Simulation summary

gaseous TiCl3(OMe), name: trichloro(methoxo)titanium by ωB97X-D3(BJ) => Hirshfeld charge on the Ti atom 0.49 e, Hirshfeld charge on each Cl atom -0.15 e, Hirshfeld charge on the methoxo ligand -0.03 e
gaseous TiCp(OH)2, name: (cyclopentadienyl)dihydroxotitanium by ωB97X-D3(BJ) => Hirshfeld charge on the Ti atom 0.46 e, Hirshfeld charge on the cyclopentadienyl ligand -0.02 e, Hirshfeld charge on each hydroxo ligand -0.22 e, Hirshfeld spin population on the Ti atom 0.94, Hirshfeld spin population on the cyclopentadienyl ligand 0.06, Hirshfeld spin population on each hydroxo ligand 0.00
gaseous TiCl2(OH)⁺, singlet, cation of: dichloro(hydroxo)titanium by ωB97X-D3(BJ) => Hirshfeld charge on the Ti atom 0.91 e, Hirshfeld charge on each Cl atom 0.03 e, Hirshfeld charge on the hydroxo ligand 0.03 e
gaseous Ti(NMe2)4⁻, doublet, anion of: tetrakis(dimethylamido)titanium (TDMAT) by ωB97X-D3(BJ) => Hirshfeld charge on the Ti atom 0.43 e, Hirshfeld charge on each dimethylamido ligand -0.36 e, Hirshfeld spin population on the Ti atom 0.88, Hirshfeld spin population on each dimethylamido ligand 0.03
gaseous TiCpCl2⁺, singlet, cation of: dichloro(cyclopentadienyl)titanium by ωB97X-D3(BJ) => Hirshfeld charge on the Ti atom 0.60 e, Hirshfeld charge on the cyclopentadienyl ligand 0.48 e, Hirshfeld charge on each Cl atom -0.04 e
gaseous TiCl2(NEtMe)⁺, singlet, rearranged, cation of: dichloro(ethylmethylamido)titanium by ωB97X-D3(BJ) => Hirshfeld charge on the Ti atom 0.60 e, least positive Hirshfeld charge on one Cl atom -0.07 e, most positive Hirshfeld charge on one Cl atom -0.05 e
gaseous Ti(NMe2)(OH)2, name: (dimethylamido)dihydroxotitanium by ωB97X-D3(BJ) => Hirshfeld charge on the Ti atom 0.54 e, Hirshfeld charge on the dimethylamido ligand -0.11 e, Hirshfeld charge on each hydroxo ligand -0.22 e, Hirshfeld spin population on the Ti atom 0.99, Hirshfeld spin population on the dimethylamido ligand -0.01, Hirshfeld spin population on each hydroxo ligand 0.01
gaseous TiI4⁻, doublet, anion of: titanium tetraiodide by ωB97X-D3(BJ) => Hirshfeld charge on the Ti atom 0.11 e, Hirshfeld charge on each I atom -0.28 e, Hirshfeld spin population on the Ti atom 0.92, Hirshfeld spin population on each I atom 0.02
gaseous Ti(NEt2)2, name: bis(diethylamido)titanium by ωB97X-D3(BJ) => Hirshfeld charge on the Ti atom 0.31 e, Hirshfeld charge on each diethylamido ligand -0.15 e, Hirshfeld spin population on the Ti atom 1.83, Hirshfeld spin population on each diethylamido ligand 0.08
gaseous TiF4(PMe3)⁻, doublet, anion of: tetrafluoro(trimethylphosphine)titanium by ωB97X-D3(BJ) => Hirshfeld charge on the Ti atom 0.35 e, least positive Hirshfeld charge on one F atom -0.39 e, most positive Hirshfeld charge on one F atom -0.35 e, Hirshfeld charge on the trimethylphosphine ligand 0.10 e, Hirshfeld spin population on the Ti atom 0.89, lowest Hirshfeld spin population on one F atom 0.01
gaseous TiCl3(NHMe)⁻, doublet, anion of: trichloro(methylamido)titanium by ωB97X-D3(BJ) => Hirshfeld charge on the Ti atom 0.29 e, Hirshfeld charge on each Cl atom -0.35 e, Hirshfeld charge on the methylamido ligand -0.24 e, Hirshfeld spin population on the Ti atom 0.90, Hirshfeld spin population on each Cl atom 0.03, Hirshfeld spin population on the methylamido ligand 0.02
gaseous TiHF, name: fluorohydridotitanium by ωB97X-D3(BJ) => Hirshfeld charge on the Ti atom 0.50 e, Hirshfeld charge on the H atom -0.20 e, Hirshfeld charge on the F atom -0.30 e, Hirshfeld spin population on the Ti atom 1.99, Hirshfeld spin population on the H atom -0.01, Hirshfeld spin population on the F atom 0.02
gaseous TiCpF3⁺, doublet, cation of: (cyclopentadienyl)trifluorotitanium by ωB97X-D3(BJ) => Hirshfeld charge on the Ti atom 0.73 e, Hirshfeld charge on the cyclopentadienyl ligand 0.78 e, Hirshfeld charge on each F atom -0.17 e, Hirshfeld spin population on the Ti atom 0.07, Hirshfeld spin population on the cyclopentadienyl ligand 0.87, lowest Hirshfeld spin population on one F atom 0.00
gaseous TiH2Cl⁻, triplet, anion of: chlorodihydridotitanium by ωB97X-D3(BJ) => Hirshfeld charge on the Ti atom -0.03 e, Hirshfeld charge on each H atom -0.28 e, Hirshfeld charge on the Cl atom -0.41 e, Hirshfeld spin population on the Ti atom 1.94, Hirshfeld spin population on each H atom 0.02, Hirshfeld spin population on the Cl atom 0.03
gaseous TiCl3(NSi2H6)⁻, doublet, anion of: trichloro(disilylamido)titanium by ωB97X-D3(BJ) => Hirshfeld charge on the Ti atom 0.32 e, Hirshfeld charge on each Cl atom -0.30 e, Hirshfeld charge on the disilylamido ligand -0.42 e, Hirshfeld spin population on the Ti atom 0.89, Hirshfeld spin population on each Cl atom 0.02, Hirshfeld spin population on the disilylamido ligand 0.03
gaseous TiCl4(NMe3)⁻, doublet, anion of: tetrachloro(trimethylamine)titanium by ωB97X-D3(BJ) => Hirshfeld charge on the Ti atom 0.26 e, least positive Hirshfeld charge on one Cl atom -0.36 e, most positive Hirshfeld charge on one Cl atom -0.28 e, Hirshfeld charge on the trimethylamine ligand -0.01 e, Hirshfeld spin population on the Ti atom 0.90, lowest Hirshfeld spin population on one Cl atom 0.00
gaseous TiF3(NH3), name: amminetrifluorotitanium by ωB97X-D3(BJ) => Hirshfeld charge on the Ti atom 0.61 e, least positive Hirshfeld charge on one F atom -0.34 e, most positive Hirshfeld charge on one F atom -0.30 e, Hirshfeld charge on the ammine ligand 0.33 e, Hirshfeld spin population on the Ti atom 0.91, lowest Hirshfeld spin population on one F atom 0.01
gaseous Ti(iPr)Cl3, name: trichloro(isopropyl)titanium by ωB97X-D3(BJ) => Hirshfeld charge on the Ti atom 0.43 e, Hirshfeld charge on the isopropyl ligand 0.02 e, Hirshfeld charge on each Cl atom -0.15 e
gaseous TiCpMe2, name: (cyclopentadienyl)dimethyltitanium by ωB97X-D3(BJ) => Hirshfeld charge on the Ti atom 0.44 e, Hirshfeld charge on the cyclopentadienyl ligand -0.01 e, Hirshfeld charge on each methyl ligand -0.21 e, Hirshfeld spin population on the Ti atom 0.94, Hirshfeld spin population on the cyclopentadienyl ligand 0.06, Hirshfeld spin population on each methyl ligand 0
gaseous Ti(OMe)2⁺, doublet, cation of: dimethoxotitanium by ωB97X-D3(BJ) => Hirshfeld charge on the Ti atom 1.07 e, Hirshfeld charge on each methoxo ligand -0.04 e, Hirshfeld spin population on the Ti atom 1.01, Hirshfeld spin population on each methoxo ligand -0.01
gaseous TiCl4(CO)⁻, doublet, anion of: carbonyltetrachlorotitanium by ωB97X-D3(BJ) => Hirshfeld charge on the Ti atom 0.22 e, least positive Hirshfeld charge on one Cl atom -0.34 e, most positive Hirshfeld charge on one Cl atom -0.31 e, Hirshfeld charge on the carbonyl ligand 0.05 e, Hirshfeld spin population on the Ti atom 0.87, Hirshfeld spin population on each Cl atom 0.03
gaseous Ti(C5Me5)(OMe)3⁺, doublet, cation of: trimethoxo(pentamethylcyclopentadienyl)titanium by ωB97X-D3(BJ) => Hirshfeld charge on the Ti atom 0.57 e, Hirshfeld charge on the pentamethylcyclopentadienyl ligand 0.66 e, least positive Hirshfeld charge on one methoxo ligand -0.08 e, most positive Hirshfeld charge on one methoxo ligand -0.07 e, Hirshfeld spin population on the Ti atom 0.03, Hirshfeld spin population on the pentamethylcyclopentadienyl ligand 0.86
gaseous TiCpH⁺, doublet, cation of: (cyclopentadienyl)hydridotitanium by ωB97X-D3(BJ) => Hirshfeld charge on the Ti atom 0.82 e, Hirshfeld charge on the cyclopentadienyl ligand 0.33 e, Hirshfeld charge on the lone H on the central Ti -0.15 e, Hirshfeld spin population on the Ti atom 0.99, Hirshfeld spin population on the cyclopentadienyl ligand 0.04, Hirshfeld spin population on the lone H on the central Ti -0.02
gaseous TiCl3(NCO)⁻, doublet, anion of: trichloro(isocyanato)titanium by ωB97X-D3(BJ) => Hirshfeld charge on the Ti atom 0.36 e, Hirshfeld charge on each Cl atom -0.31 e, Hirshfeld charge on the isocyanato ligand -0.43 e, Hirshfeld spin population on the Ti atom 0.88, Hirshfeld spin population on each Cl atom 0.03, Hirshfeld spin population on the isocyanato ligand 0.04